compound; space group; method; result
yttrium manganese ruthenium germanide YMnRuGe₂; F222; DFT (PBEsol); net moment 0.5 μB/atom
Al₃Sc₃PNO₆; Cm; r2SCAN meta-GGA; mean electron mass 0.86 m_e